Task: estimate the derived from AMSET without the carriers' screening of phonons (r2SCAN's bands fitted to HSE06's, with spin-orbit coupling), and from the phonons' Boltzmann equation (r2SCAN) result for AlCu2InS4 (space group I-4).
Answer: ZT_max (n-type, T = 900 K, κph scaled from 300 K) 0.275

Q: What does derived from AMSET without the carriers' screening of phonons (r2SCAN's bands fitted to HSE06's, with spin-orbit coupling), and from the phonons' Boltzmann equation (r2SCAN) give for In3GaO6 (space group R-3)?
A: The ZT_max (n-type, T = 900 K, κph scaled from 300 K) is 0.059.

Task: estimate the derived from AMSET without the carriers' screening of phonons (r2SCAN's bands fitted to HSE06's, with spin-orbit coupling), and from the phonons' Boltzmann equation (r2SCAN) result for Zn3V2O8 (space group Cmce).
Answer: ZT_max (n-type, T = 900 K, κph scaled from 300 K) 0.095

Task: estimate the derived from AMSET without the carriers' screening of phonons (r2SCAN's bands fitted to HSE06's, with spin-orbit coupling), and from the phonons' Boltzmann equation (r2SCAN+rVV10) result for Al2BiSe4 (space group P4/nnc).
Answer: ZT_max (n-type, T = 900 K, κph scaled from 300 K) 0.089

Q: What does derived from AMSET without the carriers' screening of phonons (r2SCAN's bands fitted to HSE06's, with spin-orbit coupling), and from the phonons' Boltzmann equation (r2SCAN) give for rock-salt MgSe?
A: The ZT_max (n-type, T = 900 K, κph scaled from 300 K) is 0.261.

Task: estimate the derived from AMSET without the carriers' screening of phonons (r2SCAN's bands fitted to HSE06's, with spin-orbit coupling), and from the phonons' Boltzmann equation (r2SCAN) result for O6Sc2W (space group P4_2/mnm).
Answer: ZT_max (n-type, T = 900 K, κph scaled from 300 K) 0.056

Q: What does derived from AMSET without the carriers' screening of phonons (r2SCAN's bands fitted to HSE06's, with spin-orbit coupling), and from the phonons' Boltzmann equation (r2SCAN+rVV10) give for Mg2SSe (space group R-3m) (temperature: 900, bands: hse06, carriers: electrons, doping: 19)?
A: The ZT_max (n-type, T = 900 K, κph scaled from 300 K) is 0.337.

Task: estimate the derived from AMSET without the carriers' screening of phonons (r2SCAN's bands fitted to HSE06's, with spin-orbit coupling), and from the phonons' Boltzmann equation (r2SCAN) result for gamma-Ca2O4Si (space group Pnma).
Answer: ZT_max (n-type, T = 900 K, κph scaled from 300 K) 0.056

Q: What does derived from AMSET without the carriers' screening of phonons (r2SCAN's bands fitted to HSE06's, with spin-orbit coupling), and from the phonons' Boltzmann equation (r2SCAN+rVV10) give for AgBe2GaTe4 (space group I-42m)?
A: The ZT_max (n-type, T = 900 K, κph scaled from 300 K) is 0.378.

Task: estimate the derived from AMSET without the carriers' screening of phonons (r2SCAN's bands fitted to HSE06's, with spin-orbit coupling), and from the phonons' Boltzmann equation (r2SCAN) result for AlCu2GaTe4 (space group I-4) (temperature: 300).
Answer: ZT_max (n-type, T = 900 K, κph scaled from 300 K) 0.459

Q: What does derived from AMSET without the carriers' screening of phonons (r2SCAN's bands fitted to HSE06's, with spin-orbit coupling), and from the phonons' Boltzmann equation (r2SCAN) give for La6MoO12 (space group R-3)?
A: The ZT_max (n-type, T = 900 K, κph scaled from 300 K) is 0.0179.

Task: estimate the derived from AMSET without the carriers' screening of phonons (r2SCAN's bands fitted to HSE06's, with spin-orbit coupling), and from the phonons' Boltzmann equation (r2SCAN+rVV10) result for MgSe3Zn2 (space group Imm2).
Answer: ZT_max (n-type, T = 900 K, κph scaled from 300 K) 0.106

Task: estimate the derived from AMSET without the carriers' screening of phonons (r2SCAN's bands fitted to HSE06's, with spin-orbit coupling), and from the phonons' Boltzmann equation (r2SCAN+U) result for CuO2Rb (space group Cmcm).
Answer: ZT_max (n-type, T = 900 K, κph scaled from 300 K) 0.273

Q: What does derived from AMSET without the carriers' screening of phonons (r2SCAN's bands fitted to HSE06's, with spin-orbit coupling), and from the phonons' Boltzmann equation (r2SCAN) give for Cd7MgO8 (space group P3m1)?
A: The ZT_max (n-type, T = 900 K, κph scaled from 300 K) is 0.203.

Task: estimate the derived from AMSET without the carriers' screening of phonons (r2SCAN's bands fitted to HSE06's, with spin-orbit coupling), and from the phonons' Boltzmann equation (r2SCAN) result for CdMg2O3 (space group P-3m1).
Answer: ZT_max (n-type, T = 900 K, κph scaled from 300 K) 0.0526

Task: estimate the derived from AMSET without the carriers' screening of phonons (r2SCAN's bands fitted to HSE06's, with spin-orbit coupling), and from the phonons' Boltzmann equation (r2SCAN) result for Ca2BiScO6 (space group P21/c).
Answer: ZT_max (n-type, T = 900 K, κph scaled from 300 K) 0.188